First-principles data

According to PBEsol on r2SCAN+rVV10 geometries, an unsupported 6-cation-layer slab model of the rutile (P42/mnm) TiO₂ (110) surface (2×1 cell, bare, doped with 2 Sc for Ti and 1 O vacancy per 38 Å² cell, dopants in the middle layers) (remark: not checked against measurements) has a solution energy (taking up bixbyite Sc2O3 and giving off rutile TiO2) of 1.029 eV per Sc and an absolute change on doping in the vacuum-level difference between the two faces of 0.11 eV.
At the PBEsol on r2SCAN+rVV10 geometries level, a Pca2_1 Hf₀.₅Zr₀.₅O₂ (001) slab in vacuum (6 cation layers) (polar axis c, Hf and Zr in alternate planes, 1×2 cell, with 2 × (OH⁻ added on the positive face and H⁺ added on the negative face), doped with 2 Sc for Hf and 1 O vacancy per 53 Å² cell, dopants in the middle layers) (remark: not checked against measurements; includes a rearrangement of a face) shows a ΔE_sol for host + bixbyite Sc₂O₃ → Sc-doped host + monoclinic HfO₂ of 0.118 eV per Sc.